Compound & Symmetry & Case & Functional & Remark & Result & experiment \\
\hline
CsRbO6Br2 & R3m & - & PBEsol+D3(BJ) & - & hole effective mass (harmonic mean over directions) 2.260 m_e & - \\
ZnSe & - & - & HSE06 & - & computed band gap 2.53 eV & band gap = 2.82 eV \\
Ti$_{2}$RuAl & #156 & - & PBEsol & - & single-crystal elastic constant C13 101.1 GPa; single-crystal elastic constant C33 281.6 GPa; single-crystal elastic constant C44 48.35 GPa; isotropically averaged Drude plasma energy 3.615 eV; ω$_{p}$ (basal plane) 4.113 eV; Drude plasma energy ħω_p along the c axis 2.319 eV & - \\
B2 CoAl & - & at 12 GPa & r2SCAN & without LO-TO splitting & highest phonon wavenumber at q = 0 (without LO–TO splitting) 383 cm^-1 & - \\